Q: What does r2SCAN+rVV10 give for RbP4N7 (Pnma, no. 62)?
A: The energy of formation is -0.70 eV/atom.

Q: What does r2SCAN0 give for AlLiRb2F6 (P4/mmm, no. 123)?
A: The theoretical least direct gap is 10.62 eV, the density is 3.93 g/cm³ and the energy above competing phases is 54 meV/atom.